PBE0-D3(BJ)//ωB97X-D3(BJ) gives gaseous GaOBr (name: bromooxogallium) (remark: not checked against measurements) a vertical ionization energy of 10.00 eV, an adiabatic ionization energy (AIE) of 9.76 eV, a vertical electron affinity EA_v of 0.89 eV, an adiabatic electron affinity of 1.88 eV and an anion vertical electron detachment energy (VEDE) of 2.99 eV. r2SCAN ΔSCF on r2SCAN+rVV10 geometries predicts that a C atom (in C7H10Pt; bonded to 3 H and C) of reacted Pt(MeCp)Me3 (split into C7H10Pt (on Co) and 2 × CH3 (on Co)) on Co(0001) (clean surface) (adsorbed at a surface density of 1.19 × 10¹⁴ per cm²) (remark: not checked against measurements; other products may be lower) has an initial-state part of the C 1s shift (relative to C bonded to 3 H and C in gaseous Pt(MeCp)Me3, after adding the adsorbate-free surface's work function) of 1.04 eV. rev-vdW-DF2 predicts that CH₃CH* → CH₃C* + H* on the Si-terminated TaSi₂(10-12) surface has a length of the breaking C-H bond in the transition state of 1.58 angstrom, a ν‡ (magnitude of the imaginary frequency, fixed slab) of 1016 cm⁻¹, a net Bader charge of the adsorbate at the transition state of -1.63 e and a ZPE correction to Ea,fwd of -0.14 eV. PBE0-D3(BJ) on r2SCAN+rVV10 geometries predicts that the reaction Si-Si + HCl → Si-Cl + H-Si of one molecule with one Si-Si bond in hydrogenated a-SiC containing 42 atom % H (Si₄₀C₄₄H₆₀ supercell) (for cleavage of one typical 2.39 Å bond between the Si under attack (bound to 1 H, 2 C, 1 Si) and the departing Si (bound to 2 C, 2 Si, at 95°, 115° and 130° to that bond)) (remark: the glass is a bond-switching model) has a computed band gap Eg at Γ of the pristine host (no molecule present) of 4.35 eV, a computed band gap Eg of the simulation cell (Γ point, pre-reactive complex) of 4.38 eV and a computed Eg(Γ) of the product cell of 4.35 eV. rev-vdW-DF2 predicts that the CH₂CHCH + O → CH₂CHC + OH reaction with all species adsorbed on Ir(211) (remark: a much lower path may exist) has a length of the breaking C-H bond in the transition state of 1.24 angstrom, a length of the forming H-O bond in the transition state of 1.36 angstrom, a ν‡ (magnitude of the imaginary frequency, fixed slab) of 1009 cm⁻¹, a net Bader charge of the adsorbate at the transition state of -0.98 e and a ZPE correction to Ea,fwd of -0.14 eV. PBEsol predicts that the Mo vacancy on bcc Mo(211) (in a larger cell of 165 sites, ideal cut) (remark: not checked against measurements) has a formation energy relative to the bulk of 0.80 eV. HISS gives a vacancy on the B sublattice in c-boron arsenide (M_tot = 2 μ_B at q = -1, M_tot = 1 μ_B at q = -2) (remark: the spin is unsure; the carrier changes its orbital on the way; such barriers missed their lab check, and real ones can be far lower) a Marcus barrier for electron capture in charge state -1 of 0.75 eV and a Marcus barrier for hole capture in charge state -2 of 2.40 eV. ωB97M-V//ωB97X-D3(BJ) gives the electron-induced dipolar dissociation of gaseous SiH₃I into I⁻ and SiH₃⁺ (remark: not checked against measurements) a thermochemical threshold at 0 K of 8.16 eV. PBEsol (partly with r2SCAN force constants) + T-matrix and Boltzmann transport gives Br on Ge's site in zinc-blende GeSi (F-43m) (ordered model, charge +1, no free-carrier scattering) (remark: the same calculation in r2SCAN missed its lab check on dopants that give free carriers; rough, as its electronic state depends on the k-points; the real, disordered material conducts heat much less well) a kL (300 K, defect conc. 1e17 cm⁻³) of 107 W/(m K), a 300 K lattice thermal conductivity at a defect density of 1E18 cm-3 of 98.4 W/(m K), a lattice thermal conductivity κl (300 K, 1e19 defects/cm³) of 70.7 W/(m K), a lattice heat conductivity for 1 × 10²⁰ defects per cubic centimetre at 300 K of 33.2 W/(m K) and a κ_lat(300 K) at a defect concentration of 1×10²¹ cm⁻³ of 11.7 W/(m K). r2SCAN on r2SCAN+rVV10 geometries predicts that a C atom (in C4H10AlO; bonded to H, O and 2 C) of the adsorbed product of the step N-H* + AlMe2(OiPr) → N-AlMe(OiPr)* + CH4 on AlN(10-10), with one NH2 on each top Al and one H on each top N (coverage 1.08 per nm²) (remark: the product may have lower forms) has a C Bader charge (ground state) of 0.58 e, a final-state Bader charge of C, including the core-hole charge of -0.53 e and a number of electrons gained by the adsorbate on core-hole formation from Bader analysis, which overestimates the charge transfer of 0.11. HSE06 gives a regular C-C bond with added 2 H near the interface of SiO2 on the polar faces of 4H-SiC (model 4) (1.1 Å into the 4H-SiC from interface 1, the Si face, (0001), of 4H-SiC against SiO2) (remark: one site in one model; a metastable level; the defect moves or rebonds away from this site; this method missed its lab check) an Et − Ev (+2/+1), 4H-SiC of 1.08 eV. r2SCAN+rVV10 predicts that the reaction RuCpEt(CO)2 → Ru(C5H5)Et(CO)* + CO (RuCpEt(CO)2 = dicarbonyl(cyclopentadienyl)(ethyl)ruthenium) at a full inhibitor layer of (dimethylamino)trimethylsilane (bound by SiMe3(NMe2) + H* → SiC3H9* + C2H7N; 2.8 per nm²), less one molecule per cell, on amorphous SiO2 with 4.1 OH per nm² (1.45 nm² cell) (remark: one patch of a glass that a learned potential made; the slab has a lower form) has a Bader partial charge on the reacting O atom in the transition-state structure of -1.45 e, a Bader partial charge on the reacting Ru atom in the transition-state structure of 0.83 e and a Bader partial charge on the reacting C atom in the transition-state structure of 1.06 e.